* CoGe₃Hf₃Pt₂ [Amm2]: LDA (remark: doubtful: it includes the strain energy of another functional's geometry) formation energy -0.86 eV per atom
* As₂Sb₄Se₃Te [Cm]: MACE-MPA-0 (machine-learned potential) (remark: doubtful: it includes the strain energy of another functional's geometry) formation energy -0.12 eV per atom
* Mg4Cd4S4TeSe3 [I4/mmm]: HSE formation energy -0.95 eV per atom
* RhPtGe2 [Pmn21]: HSE (remark: doubtful: it includes the strain energy of another functional's geometry) formation energy -0.73 eV per atom